First-principles data

r²SCAN+D3(BJ) run on CdPbBr2I2 in C2/m, two-dimensional (2D) nanosheet, number of layers: 3 (remark: doubtful) finished: electron effective mass m* = 1.39 mₑ
r2SCAN run on Al5AsP3Sb in Cm (remark: doubtful) finished: electron effective mass m* = 0.32 mₑ
PBEsol run on Al3Ga2PSb3As in C2 (remark: doubtful: it relaxed to a cell whose proportions differ from the given one's by over 8%) finished: electron effective mass m* = 0.08 mₑ
LDA run on AgCuSc2O4 in C2/m finished: electron effective mass m* = 0.65 mₑ
HLE16 run on HfSi2C3 in Imm2 finished: electron effective mass m* = 0.40 mₑ
r²SCAN+rVV10 run on CrInO3 in R-3 finished: electron effective mass m* = 0.35 mₑ
rVV10 run on SiP in R3m, two-dimensional (2D) nanosheet, number of layers: 2 finished: electron effective mass m* = 0.26 mₑ
mTASK run on NbSeSI2 in P-1 finished: electron effective mass m* = 1.44 mₑ
r2SCAN run on Bi2Cs4O5 in Cm (remark: doubtful: two programs disagree under PBEsol) finished: electron effective mass m* = 1.26 mₑ
r2SCAN run on Ga5As3Se3 in Pmm2 finished: electron effective mass m* = 0.11 mₑ
r2SCAN run on SnMg4TeSe4 in Cm finished: electron effective mass m* = 0.88 mₑ
rev-vdW-DF2 run on ZrP2O6F2 in P-3m1 (remark: doubtful) finished: electron effective mass m* = 1.07 mₑ
PBEsol run on MgZn2O3 in Fmmm (remark: doubtful: it relaxed to a cell whose proportions differ from the given one's by over 8%) finished: electron effective mass m* = 0.23 mₑ
AM05 run on CuLaMgAsP in Cm (remark: doubtful) finished: electron effective mass m* = 0.48 mₑ
r2SCAN run on TaCu3SSe3 in R3m finished: electron effective mass m* = 1.09 mₑ
r2SCAN run on LaHCl2 in Cmcm finished: electron effective mass m* = 2.34 mₑ
r2SCAN run on BeSiP2 in Pmn21 finished: electron effective mass m* = 0.34 mₑ
PBEsol run on BiAsTe3 in P21/m finished: electron effective mass m* = 0.16 mₑ
LDA run on HfTeSe4 in C2/m, sheet, 3 layers finished: electron effective mass m* = 0.12 mₑ
r2SCAN run on Au2ScLuBa2Te6 in C2/m finished: electron effective mass m* = 0.91 mₑ
MGGAC run on LaH2I in R-3m finished: electron effective mass m* = 1.85 mₑ
r2SCAN run on Li9Sb2As in Immm finished: electron effective mass m* = 0.37 mₑ
HSE03 run on Mg2Cd3S4Se in Imm2 finished: electron effective mass m* = 0.20 mₑ
r2SCAN run on SnAlO3 in P-31m finished: electron effective mass m* = 0.35 mₑ